single Sn-for-Mo substitution 0.1 Å deep in the Mo/Si-terminated (110) slab of tetragonal MoSi2, Sn relaxes off the site | r²SCAN+rVV10 on rescaled rev-vdW-DF2 geometries (remark: the same calculation in rev-vdW-DF2 missed its lab check on pure metals) | ΔE_sub for host + α-Sn(s) → Sn-substituted host + Mo(s): 1.69 eV | segregation energy relative to the equivalent site 4.6 Å below the surface (negative if this site is favored): -4.39 eV
Ru on one Ti site 2.2 Å below the TiN(100) surface | rev-vdW-DF2 (remark: this method missed its lab check on pure metals) | reaction energy ΔE for host + Ru(s) → Ru-substituted host + Ti(s): 4.81 eV | segregation energy relative to the equivalent site 4.2 Å below the surface (negative if this site is favored): -0.49 eV
Rh in place of one Co atom 0.2 Å below the Al/Co-terminated CoAl(110) surface | rev-vdW-DF2 (remark: this method missed its lab check on pure metals) | Rh_Co defect formation energy (μ_Rh from solid Rh, μ_Co from ferromagnetic bulk Co): -1.13 eV | segregation energy relative to the equivalent site 4.1 Å below the surface (negative if this site is favored): -0.36 eV
Pt_Ir in a-Ir45Ta55, mean over sites | PBEsol on r²SCAN geometries (remark: not checked against measurements; a learned potential made the glass; only 2 sites gave a value) | substitution energy relative to bulk Pt and bulk Ir: -0.11 eV
Ta_Ni in a-Ni50Ta50, mean over sites | r2SCAN (remark: not checked against measurements; a learned potential made the glass; only 2 sites gave a value) | substitution energy relative to bulk Ta and bulk Ni: 1.06 eV
single Sc_Mo defect on a site 0.7 Å under the stepped (321) surface of Mo | RPBE on rescaled rev-vdW-DF2 geometries (remark: the same calculation in rev-vdW-DF2 missed its lab check on pure metals) | reaction energy ΔE for host + Sc(s) → Sc-substituted host + Mo(s): -0.97 eV | segregation energy relative to the equivalent site 4.0 Å below the surface (negative if this site is favored): -0.95 eV
Li_Ti in a-Ti35Al15N50, mean over sites | PBEsol on r²SCAN geometries (remark: not checked against measurements; a learned potential made the glass) | substitution energy relative to bulk Li and bulk Ti: 1.24 eV
S in place of one Ta atom 0.9 Å below the N-terminated ε-TaN(10-11) surface, S relaxes off the site | rev-vdW-DF2 (remark: this method missed its lab check on pure metals; metastable, as the impurity lies over 1 eV lower away from the site) | reaction energy for substituting S for Ta, consuming H2S(g) and releasing H2(g) and Ta(s): 2.17 eV | segregation energy relative to the equivalent site 3.3 Å below the surface (negative if this site is favored): -2.80 eV
zinc replacing one silicon atom in the topmost atomic plane of the nickel/silicon-terminated (010) surface of NiSi, axes b < a < c | BEEF-vdW on rescaled rev-vdW-DF2 geometries (remark: the same calculation in rev-vdW-DF2 missed its lab check on pure metals) | reaction energy ΔE for host + Zn(s) → Zn-substituted host + Si(s): 0.03 eV | segregation energy relative to the equivalent site 5.0 Å below the surface (negative if this site is favored): -0.64 eV
Zn in place of one Cu atom 5.4 Å below the Cu(100) surface | RPBE on rescaled rev-vdW-DF2 geometries (remark: the same calculation in rev-vdW-DF2 missed its lab check on pure metals) | reaction energy ΔE for host + Zn(s) → Zn-substituted host + Cu(s): -0.23 eV
Ag_Ru in a-Ru46W28N26, mean over sites | PBEsol on r²SCAN geometries (remark: not checked against measurements; a learned potential made the glass; only 2 sites gave a value) | substitution energy relative to bulk Ag and bulk Ru: 1.07 eV
Ge on Ta's site in amorphous Ta40W35Si25, mean over sites | RPBE on r²SCAN geometries (remark: not checked against measurements; a learned potential made the glass; only 2 sites gave a value) | substitution energy relative to bulk Ge and bulk Ta: 1.29 eV
Ge_Ni in a-Ni60Nb40, mean over sites | PBEsol on r²SCAN geometries (remark: not checked against measurements; a learned potential made the glass; only 2 sites gave a value) | substitution energy relative to bulk Ge and bulk Ni: -0.38 eV
Sb on W's site in amorphous Ru46W28N26, mean over sites | r2SCAN (remark: not checked against measurements; a learned potential made the glass; only 2 sites gave a value) | substitution energy relative to bulk Sb and bulk W: 2.26 eV
Pt substituted for a single top-layer Ti atom at the Si/Ti-terminated (131) face of C54-structured TiSi2, axes a < b < c | rev-vdW-DF2 (remark: this method missed its lab check on pure metals) | reaction energy ΔE for host + Pt(s) → Pt-substituted host + Ti(s): -0.76 eV | segregation energy relative to the equivalent site 4.6 Å below the surface (negative if this site is favored): -1.67 eV
substitutional Ga at the Si site 3.8 Å below the Co/Si-terminated CoSi2(110) surface | RPBE on rescaled rev-vdW-DF2 geometries (remark: the same calculation in rev-vdW-DF2 missed its lab check on pure metals) | energy change on replacing one silicon atom with gallium drawn from gaseous GaH3 less 3/2 H2, the removed atom going to solid silicon: -0.53 eV
Ru(10-11) with one Ru atom 0.3 Å below the surface replaced by Nb | RPBE on rescaled rev-vdW-DF2 geometries (remark: the same calculation in rev-vdW-DF2 missed its lab check on pure metals) | reaction energy ΔE for host + Nb(s) → Nb-substituted host + Ru(s): -0.67 eV | segregation energy relative to the equivalent site 4.4 Å below the surface (negative if this site is favored): -0.07 eV
Si-terminated tetragonal WSi2(112) with one W atom 3.1 Å below the surface replaced by Ir | RPBE on rescaled rev-vdW-DF2 geometries (remark: the same calculation in rev-vdW-DF2 missed its lab check on pure metals) | reaction energy ΔE for host + Ir(s) → Ir-substituted host + W(s): -0.20 eV | segregation energy relative to the equivalent site 5.1 Å below the surface (negative if this site is favored): -0.27 eV
W on Ru's site in amorphous Ru46W28N26, mean over sites | RPBE on r²SCAN geometries (remark: not checked against measurements; a learned potential made the glass; only 2 sites gave a value) | substitution energy relative to bulk W and bulk Ru: -0.46 eV
PtSi(011) slab with one Rh atom substituted at the Pt site 1.0 Å below its Si-terminated surface, axes b < a < c | RPBE on rescaled rev-vdW-DF2 geometries (remark: the same calculation in rev-vdW-DF2 missed its lab check on pure metals) | reaction energy ΔE for host + Rh(s) → Rh-substituted host + Pt(s): -0.26 eV | segregation energy relative to the equivalent site 4.0 Å below the surface (negative if this site is favored): 0.26 eV
Bi on Ir's site in amorphous Ir45Ta55, mean over sites | RPBE on r²SCAN geometries (remark: not checked against measurements; a learned potential made the glass; only 2 sites gave a value) | substitution energy relative to bulk Bi and bulk Ir: 3.08 eV
IrAl(110) slab with one Sc atom substituted at the Al site 4.4 Å below its Al/Ir-terminated surface | rev-vdW-DF2 (remark: this method missed its lab check on pure metals) | reaction energy ΔE for host + Sc(s) → Sc-substituted host + Al(s): -0.12 eV
Y on Ru's site in amorphous Ru46W28N26, mean over sites | RPBE on r²SCAN geometries (remark: not checked against measurements; a learned potential made the glass; the glass settled further at some sites; only 2 sites gave a value) | substitution energy relative to bulk Y and bulk Ru: -0.34 eV
one Pd-for-Al substitution 4.0 Å deep in Al3Ti(110) with Al termination | r²SCAN+rVV10 on rescaled rev-vdW-DF2 geometries (remark: the same calculation in rev-vdW-DF2 missed its lab check on pure metals) | reaction energy ΔE for host + Pd(s) → Pd-substituted host + Al(s): 0.64 eV
Pd on W's site in amorphous Ta40W35Si25, mean over sites | RPBE on r²SCAN geometries (remark: not checked against measurements; a learned potential made the glass; only 2 sites gave a value) | substitution energy relative to bulk Pd and bulk W: -0.55 eV
Be on Ru's site in amorphous Ru37Ta37N26, mean over sites | r2SCAN (remark: not checked against measurements; a learned potential made the glass; only 2 sites gave a value) | substitution energy relative to bulk Be and bulk Ru: 0.26 eV
Zn_Ta in a-Ta39Al14N47, mean over sites | r2SCAN (remark: not checked against measurements; a learned potential made the glass) | substitution energy relative to bulk Zn and bulk Ta: 1.88 eV
one Nb_Si substitutional defect in the outermost atomic plane of the MnP-structured RhSi(011) surface with Si termination, axes b < a < c | RPBE on rescaled rev-vdW-DF2 geometries (remark: the same calculation in rev-vdW-DF2 missed its lab check on pure metals) | reaction energy ΔE for host + Nb(s) → Nb-substituted host + Si(s): 1.97 eV
La_Ru in a-Ru46W28N26, mean over sites | r2SCAN (remark: not checked against measurements; a learned potential made the glass; only 2 sites gave a value) | substitution energy relative to bulk La and bulk Ru: 0.13 eV
substitutional Cu at a top-layer Si site of the Si/Ti-terminated TiSi(210) surface, axes b < c < a | RPBE on rescaled rev-vdW-DF2 geometries (remark: the same calculation in rev-vdW-DF2 missed its lab check on pure metals) | reaction energy ΔE for host + Cu(s) → Cu-substituted host + Si(s): 1.91 eV | segregation energy relative to the equivalent site 5.0 Å below the surface (negative if this site is favored): 0.64 eV
Sn on Ti's site in amorphous Ti38B25N37, mean over sites | PBEsol on r²SCAN geometries (remark: not checked against measurements; a learned potential made the glass) | substitution energy relative to bulk Sn and bulk Ti: 4.62 eV
NiAl(100) slab with one Sc atom substituted at the Ni site 1.4 Å below its Al-terminated surface | r²SCAN+rVV10 on rescaled rev-vdW-DF2 geometries (remark: the same calculation in rev-vdW-DF2 missed its lab check on pure metals; the clean slab may be magnetic; metastable, as a structure with a displaced host atom lies lower) | Sc_Ni defect formation energy (μ_Sc from solid Sc, μ_Ni from ferromagnetic bulk Ni): 1.58 eV